First-principles data

[DD-r2SCAN] m-HfO2, Tc on Hf's site, net spin 2 μB at charge +1 and 3 μB at charge 0: mass-weighted displacement ΔQ between charge states +1 and 0 = 3.58 amu^½ Å, largest atomic displacement between the +1 and 0 charge states = 0.36 Å
[DFT (r2SCAN)] α-quartz SiO2, silicon self-interstitial (Si_{i}), spin-polarized, total moment 1 μB at charge state +3 and 0 μB at charge state +2 (remark: one charge is never the lowest (negative U); an unsure charge correction): mass-weighted displacement ΔQ between charge states +3 and +2 = 3.64 amu^½ Å, largest atomic displacement between the +3 and +2 charge states = 0.29 Å
[HISS] wurtzite GaN (P6_3mc, No. 186), boron–vacancy defect pair (B_{Ga}–Vac_{Ga}), spin-polarized, total moment 2 μB at charge state +1 and 3 μB at charge state 0 (remark: the same atoms are lower as another defect; may be a broken-symmetry spin state; the spin is unsure): mass-weighted displacement ΔQ between charge states +1 and 0 = 1.92 amu^½ Å, largest atomic displacement between the +1 and 0 charge states = 0.17 Å
[hybrid DFT (HSE06)] diamond cubic Si (Fd-3m, No. 227), aluminum–vacancy pair (Al_{Si}–Vac_{Si}), spin-polarized, total moment 2 μB at charge state -1 and 1 μB at charge state -2 (remark: the spin is unsure; it has rearranged away from the named sites): mass-weighted displacement ΔQ between charge states -1 and -2 = 1.78 amu^½ Å, largest atomic displacement between the -1 and -2 charge states = 0.26 Å
[HISS] β-Si3N4 (P6_3/m, No. 176), magnesium–vacancy defect pair (Mg_{Si}–Vac_{N}), on N bonded to 3 Si at 1.74 Å on average, magnetization 1 μB per cell at charge -2 and 0 μB per cell at charge -3 (remark: the pair isn't bound at some charges): mass-weighted displacement ΔQ between charge states -2 and -3 = 1.42 amu^½ Å, largest atomic displacement between the -2 and -3 charge states = 0.12 Å
[DD-r2SCAN] 4H-SiC, magnesium–vacancy defect pair (Mg_{Si}–Vac_{C}), hk pair with h on the Si sublattice and k on the C sublattice, net magnetic moment 1 μB when the charge is +1 and 0 μB when it is 0: mass-weighted displacement ΔQ between charge states +1 and 0 = 0.91 amu^½ Å, largest atomic displacement between the +1 and 0 charge states = 0.09 Å
[HISS] monoclinic ZrO2 (P2_1/c, No. 14), substitutional tellurium on the oxygen site (Te_{O}), 3-fold Zr-coordinated O site, mean distance 2.09 Å, total magnetic moment 0 μB for q = +2 and 1 μB for q = +1, metastable configuration for q = +1 (remark: it has rearranged away from the named sites; one charge is never the lowest (negative U)): mass-weighted displacement ΔQ between charge states +2 and +1 = 4.41 amu^½ Å, largest atomic displacement between the +2 and +1 charge states = 0.39 Å
[hybrid DFT (HSE06)] alpha-Al2O3 (R-3c), Ru on Al's site, net spin 0 μB at charge -1 and 1 μB at charge -2 (remark: one charge is never the lowest (negative U)): mass-weighted displacement ΔQ between charge states -1 and -2 = 1.71 amu^½ Å, largest atomic displacement between the -1 and -2 charge states = 0.24 Å